Computed values

Formula & Case & Functional & Remark & Energy of the proposed path's top above the adsorbed reactant [eV] & Energy of the proposed path's top above the separately adsorbed products [eV] \\
\hline
reaction Co(tmeda)* → Co* + tmeda* on Si-terminated CoSi2(111) precovered with 2.7 Co per nm² & 1.12 nm² cell, tmeda: tetramethylethylenediamine & rev-vdW-DF2 & this method missed its lab check on clean surfaces' barriers; the barrier may be far too high, as the path may not begin at the reactant's lowest pose; the barrier may be far too high, as the top wasn't joined to the reactant; no saddle, as the path falls straight to the products & 0.96 & 0.94 \\